Ta(CH3O)(NH)* + CH3O* formation from Ta(CH3O)2(NH)* on the (10-11) plane of ε-TaN with a terminating N layer
functional: rev-vdW-DF2
remark: an earlier saddle may be higher
Ta–O distance in the transition state, breaking bond: 3.12 Å
magnitude of the imaginary frequency at the transition state in the rigid-slab approximation: 153 cm⁻¹
net Bader charge of the adsorbate at the transition state: -0.26 e
ZPE correction to E_a,fwd: -0.04 eV

the reaction Ta(CH3O)4* → Ta(CH3O)3* + CH3O* on Si-terminated TaSi2(10-12)
functional: rev-vdW-DF2
Ta–O distance in the transition state, breaking bond: 3.33 Å
magnitude of the imaginary frequency at the transition state in the rigid-slab approximation: 138 cm⁻¹
net Bader charge of the adsorbate at the transition state: -0.96 e
ZPE correction to E_a,fwd: -0.01 eV